clean (111) surface of palladium, surface Pd atom (bonded to 9 Pd, and to Cl of the adsorbate; 0.1 Å above the adsorbate-free surface's top heavy atom; one of 7 alike) beside the adsorbed product of the step MoCl5 → MoCl4* + Cl*, surface concentration Γ = 0.95 nm⁻² by PBEsol ΔSCF on r2SCAN+rVV10 geometries (remark: its lab check passed, but had no case like this; may be in another magnetic state; the product may have lower forms) -> core-level Pd 3d5/2 binding energy (from the Fermi level, calibrated to one measured line) 334.93 eV, core-level Pd 3d5/2 binding-energy shift (relative to the substrate's own line) -0.15 eV